First-principles data

With DFT (r2SCAN), we obtain for Sc<sub>4</sub>Sb<sub>2</sub>N (space group I4/mmm) a Sc 3d electron count per atom (filled states) of 1.9, a normalized first moment of the occupied Sc 3d projected density of states about E<sub>F</sub> of -2.54 eV, a Sb 5s electron count per atom (filled states) of 1.6, a normalized first moment of the occupied Sb 5s projected density of states about E<sub>F</sub> of -10.33 eV, a Sb 5p electron count per atom (filled states) of 4.0 and a normalized first moment of the occupied Sb 5p projected density of states about E<sub>F</sub> of -3.50 eV. With DFT (r2SCAN), we obtain for YNb2Co2 (space group I4/mmm) an Y 4d electron count per atom (filled states) of 2.0, a normalized first moment of the occupied Y 4d projected density of states about E<sub>F</sub> of -2.20 eV, a Nb 4d electron count per atom (filled states) of 4.3, a normalized first moment of the occupied Nb 4d projected density of states about E<sub>F</sub> of -2.58 eV, a Co 3d electron count per atom (filled states) of 7.8 and a normalized first moment of the occupied Co 3d projected density of states about E<sub>F</sub> of -2.38 eV. With r2SCAN+U, we obtain for BaTi<sub>3</sub>(BO<sub>3</sub>)<sub>4</sub> (space group C2) a Ba 5p electron count per atom (filled states) of 5.9, an occupied Ba 5p band center relative to the valence band maximum of -12.36 eV, a Ti 3d electron count per atom (filled states) of 2.0, an occupied Ti 3d band center relative to the valence band maximum of -4.24 eV, a B 2p electron count per atom (filled states) of 1.0 and an occupied B 2p band center relative to the valence band maximum of -6.95 eV. Calculations on PbZrO<sub>3</sub> (space group Cm) with DFT (r2SCAN) yield a Pb 6s electron count per atom (filled states) of 1.8, an occupied Pb 6s band center relative to the valence band maximum of -5.56 eV, a Pb 6p electron count per atom (filled states) of 0.9, an occupied Pb 6p band center relative to the valence band maximum of -2.87 eV, a Zr 4d electron count per atom (filled states) of 1.8 and an occupied Zr 4d band center relative to the valence band maximum of -3.26 eV. Calculations on Ni2BiTe (space group Pbcm) with DFT (r2SCAN) yield a Te 5s electron count per atom (filled states) of 1.8, a normalized first moment of the occupied Te 5s projected density of states about E<sub>F</sub> of -12.43 eV, a Te 5p electron count per atom (filled states) of 4.3 and a normalized first moment of the occupied Te 5p projected density of states about E<sub>F</sub> of -4.58 eV. With r2SCAN+rVV10, we obtain for In<sub>3</sub>I<sub>2</sub>Cl (space group I4/mmm) an In 5s electron count per atom (filled states) of 1.9, an occupied In 5s band center relative to the valence band maximum of -3.60 eV, an In 5p electron count per atom (filled states) of 0.9, an I 5p electron count per atom (filled states) of 5.2, an occupied I 5p band center relative to the valence band maximum of -3.11 eV and a Cl 3p electron count per atom (filled states) of 5.4. Calculations on YIn<sub>2</sub>Ga (space group P4/mmm) with DFT (r2SCAN) yield an Y 4d electron count per atom (filled states) of 2.4, a normalized first moment of the occupied Y 4d projected density of states about E<sub>F</sub> of -2.33 eV, an In 5s electron count per atom (filled states) of 1.1, a normalized first moment of the occupied In 5s projected density of states about E<sub>F</sub> of -5.63 eV, an In 5p electron count per atom (filled states) of 1.9 and a normalized first moment of the occupied In 5p projected density of states about E<sub>F</sub> of -3.28 eV. Calculations on Sc<sub>5</sub>Ag (space group Cm) with DFT (r2SCAN) yield a Sc 3d electron count per atom (filled states) of 1.9, a normalized first moment of the occupied Sc 3d projected density of states about E<sub>F</sub> of -0.92 eV, an Ag 4d electron count per atom (filled states) of 9.7 and a normalized first moment of the occupied Ag 4d projected density of states about E<sub>F</sub> of -5.32 eV. Calculations on Zn<sub>3</sub>In<sub>2</sub>Ga<sub>4</sub> (space group Fmmm) with DFT (r2SCAN) yield a Zn 3d electron count per atom (filled states) of 10, a normalized first moment of the occupied Zn 3d projected density of states about E<sub>F</sub> of -7.82 eV, an In 5s electron count per atom (filled states) of 1.3, a normalized first moment of the occupied In 5s projected density of states about E<sub>F</sub> of -4.87 eV, an In 5p electron count per atom (filled states) of 2.0 and a normalized first moment of the occupied In 5p projected density of states about E<sub>F</sub> of -3.89 eV. With DFT (r2SCAN), we obtain for Zr<sub>4</sub>Zn<sub>3</sub> (space group I4/mmm) a Zr 4d electron count per atom (filled states) of 3.3, a normalized first moment of the occupied Zr 4d projected density of states about E<sub>F</sub> of -1.54 eV, a Zn 3d electron count per atom (filled states) of 9.9 and a normalized first moment of the occupied Zn 3d projected density of states about E<sub>F</sub> of -7.42 eV. Calculations on AgMn<sub>3</sub>Sn<sub>2</sub>S<sub>8</sub> (space group R3m) with DFT (r2SCAN) yield an Ag 4d electron count per atom (filled states) of 9.7, a normalized first moment of the occupied Ag 4d projected density of states about E<sub>F</sub> of -3.80 eV, a Mn 3d electron count per atom (filled states) of 5.3, a normalized first moment of the occupied Mn 3d projected density of states about E<sub>F</sub> of -3.23 eV, a Sn 5s electron count per atom (filled states) of 1.3 and a normalized first moment of the occupied Sn 5s projected density of states about E<sub>F</sub> of -8.79 eV. With r2SCAN+rVV10, we obtain for Fr<sub>3</sub>PaTe<sub>4</sub> (space group Cmmm) a Pa 6d electron count per atom (filled states) of 2.8, a Pa 5f electron count per atom (filled states) of 1.7, an occupied Pa 5f band center relative to the valence band maximum of -0.95 eV, a Te 5s electron count per atom (filled states) of 1.7, an occupied Te 5s band center relative to the valence band maximum of -10.08 eV and a Te 5p electron count per atom (filled states) of 4.7.